Simulation summary

With r2SCAN+rVV10//rev-vdW-DF2, we obtain for the reaction Mo((CH3)3CN)2(N(CH3)2)2* → Mo((CH3)3CN)2(CH3NCH2)(N(CH3)2)* + H* on Mo(321) precovered with 1.8 (CH3)3CN per nm² (periodic surface cell of 1.67 square nanometres) (remark: the same calculation in rev-vdW-DF2 missed its lab check on clean surfaces' barriers; it may split as it lands) an activation barrier from the adsorbed reactant of 0.44 eV.

With rev-vdW-DF2, we obtain for atomic O on the Si/Ti-terminated C54-TiSi2(131) surface (axes a < b < c, the most weakly bound atom of an adsorbed layer of 5.4 O atoms/nm² (4 per cell), with the others left on the surface, most stable site) a largest displacement of a host atom (in the cell, from all its O atoms together) of 0.27 Å and a strain energy of the host lattice (in the cell, from all its O atoms together) of 0.69 eV.

Calculations on CHC(C)OH* dissociation to CHC(C)O* + H* at the (100) surface of iridium with harmonic transition-state theory on RPBE//rev-vdW-DF2 yield a log10 of the forward rate constant in s⁻¹ (200 °C) of 0.0, a log10 of the forward rate constant in s⁻¹ (300 °C) of 2.3, a log10 of the forward rate constant in s⁻¹ (400 °C) of 3.9 and a log10 of the backward rate constant in s⁻¹ (300 °C, per site at unit coverages) of -0.3.

Calculations on interstitial oxygen near the interface between amorphous ZrO2 and the underlying amorphous Al2O3 (1.2 Å into the amorphous Al2O3 from interface 2, bonded to 1 Al + 1 O + 1 Zr at charge 0, bonded to 2 Al + 1 Zr at charge -2, Fermi level at the VBM of amorphous ZrO2, against O2 molecules) with DFT-r2SCAN (remark: one site in one model; not checked against measurements) yield a formation energy (charge 0) of 0.49 eV and a formation energy (charge -1) of 2.16 eV.

Calculations on outward diffusion of O at the Al/Rh-terminated RhAl(110) surface (1.3 O atoms/nm², from its most stable site up to 2.15 Å deep to that on the surface) with BEEF-vdW on rescaled rev-vdW-DF2 geometries (remark: not checked against measurements) yield an overall barrier (without zero-point energy) of 0.11 eV.

With r2SCAN+rVV10 on rev-vdW-DF2 geometries, we obtain for an ordered monolayer of the thiol C10H5F17S (R-SH → RS* + ½ H2, R = 1H,1H,2H,2H-perfluorodecyl) on Re(0001) (clean surface) (coverage 2.54 molecules nm⁻², 1 per surface cell) (remark: this kind of calculation missed its lab check; such changes were mostly too negative) a change in work function on coating of -0.81 eV.

With r2SCAN+rVV10, we obtain for a short-circuited capacitor of tetragonal P4mm BaTiO3(001) with VN(001) electrodes (16 cation planes thick, ending in TiO2 below and BaO above, rock-salt VN strained to fit the film, abrupt single-domain model, polarized toward the top interface, planes counted from the interface that the polarization points away from) (remark: not checked against measurements) a mean cation Bader charge in cation plane 13 of 2.29 e, a mean cation Bader charge in cation plane 14 of 1.56 e, a mean cation Bader charge in cation plane 15 of 2.27 e and a mean cation Bader charge in cation plane 16 of 1.55 e.

Calculations on 1L AlInTe3 (α-In2Se3 prototype, bottom→top Te-Al-Te-In-Te) (reversed form, fourfold metal above, in the cell of the polar form with fourfold metal below) with PBEsol with spin-orbit coupling (remark: not checked against measurements) yield a valence band maximum relative to the vacuum above (at 0.32 of the way from Γ to M) of -4.643 eV and a conduction band minimum relative to the vacuum above (at 0.95 of the way from Γ to M) of -3.756 eV.